- amorphous In-Ga mixed oxide with a molar In-to-Ga ratio of 1:2, Ga atom (bonded to 5 O; 3.43 Å from the defect) at an O vacancy holding one H (charge +1; as H on metal; the missing O was bonded to 2 In and 1 Ga; nearest metals Ga at 1.7 Å, In at 2.1 Å, In at 2.3 Å, Ga at 3.4 Å and Ga at 3.5 Å): DFT (r2SCAN) (remark: not checked against measurements; a learned potential made the glass; without the cell's charged background, about 0.2 eV higher per unit of positive charge; with the core hole its sign may differ) initial-state Ga 1s core-level binding energy shift relative to the Ga average in the defect-free film 0.20 eV, defect-induced initial-state shift in the Ga 1s binding energy of the same atom 0.15 eV
- amorphous phase of In-Ga-Zn-O with 1:4:1 cation stoichiometry, Ga atom (bonded to 5 O; 3.44 Å from the defect) at an O vacancy holding one H (charge +1; as H on metal; the missing O was bonded to 1 In and 2 Ga; nearest metals Ga at 2.1 Å, In at 2.5 Å, Ga at 2.6 Å, Ga at 3.2 Å and Ga at 3.4 Å): DFT (r2SCAN) (remark: not checked against measurements; a learned potential made the glass; without the cell's charged background, about 0.2 eV higher per unit of positive charge; with the core hole its sign may differ) initial-state Ga 1s core-level binding energy shift relative to the Ga average in the defect-free film -0.25 eV, defect-induced initial-state shift in the Ga 1s binding energy of the same atom 0.10 eV
- Ga2O3 (amorphous), Ga atom (bonded to 5 O; 3.65 Å from the defect) at an O vacancy holding two H (charge 0; as two H on metals; the missing O was bonded to 3 Ga; nearest metals Ga at 1.8 Å, Ga at 1.9 Å, Ga at 2.0 Å, Ga at 2.8 Å and Ga at 3.2 Å): DFT (r2SCAN) (remark: not checked against measurements; a learned potential made the glass; with the core hole its sign may differ) initial-state Ga 1s core-level binding energy shift relative to the Ga average in the defect-free film -0.08 eV, defect-induced initial-state shift in the Ga 1s binding energy of the same atom 0.01 eV
- amorphous Ga-Zn mixed oxide with a molar Ga-to-Zn ratio of 5:1, Ga atom (bonded to 4 O; 2.86 Å from the defect) at interstitial H (charge -1; as H on metal; nearest metals Ga at 1.5 Å, Ga at 2.5 Å, Ga at 2.8 Å, Ga at 2.9 Å and Ga at 2.9 Å): DFT (r2SCAN) (remark: not checked against measurements; a learned potential made the glass; usually not the lowest form at this charge; includes a lasting rearrangement of the glass; without the cell's charged background, about 0.2 eV higher per unit of positive charge; with the core hole its sign may differ) initial-state Ga 1s core-level binding energy shift relative to the Ga average in the defect-free film 0.15 eV, defect-induced initial-state shift in the Ga 1s binding energy of the same atom -0.11 eV
- amorphous In-Ga mixed oxide with a molar In-to-Ga ratio of 1:5, Ga atom (bonded to 5 O; 2.48 Å from the defect) at interstitial H (charge +1; as a hydroxyl; nearest metals Ga at 2.5 Å, Ga at 2.6 Å, In at 2.8 Å, Ga at 2.8 Å and Ga at 2.8 Å): DFT (r2SCAN) (remark: not checked against measurements; a learned potential made the glass; includes a lasting rearrangement of the glass; without the cell's charged background, about 0.2 eV higher per unit of positive charge; with the core hole its sign may differ) initial-state Ga 1s core-level binding energy shift relative to the Ga average in the defect-free film 0.31 eV, defect-induced initial-state shift in the Ga 1s binding energy of the same atom 0.10 eV